First-principles data

tungsten vanadium oxide WVO4 (space group Cmmm), (100) face, film 6.6 angstroms in thickness
functional: r²SCAN
remark: not the ground state
magnetization M: 0.23 μB per atom

RuFe2Ni (space group P4/mmm), (110) surface, 6.3 Å film
functional: r²SCAN
magnetization M: 2.04 μB per atom

niobium vanadium oxide NbVO4 (space group I4_1md), (110) face, film 7.0 angstroms in thickness
functional: r²SCAN
magnetization M: 0.22 μB per atom

1T-CrTe2 (space group P-3m1), two-dimensional crystal, 4-layer slab
functional: LDA
magnetization M: 0.81 μB per atom

hafnium vanadium sulfide HfVS4 (space group C2/m), two-dimensional crystal, 1L
functional: GGA-PBE
magnetization M: 0.17 μB per atom

Ni8Mg3MnSn4 (space group Pm-3m)
functional: GGA-PBEsol
magnetization M: 0.23 μB per atom

hafnium cobalt silicide HfCoSi, thin (110)-oriented layer, roughly 8 angstroms thick, using the ordered phase's crystallographic axes
functional: GGA-PBE
magnetization M: 0.00 μB per atom

iron nickel boride FeNiB2 (space group Amm2), (010) face, film 8.6 angstroms in thickness
functional: GGA-PBEsol
magnetization M: 0.25 μB per atom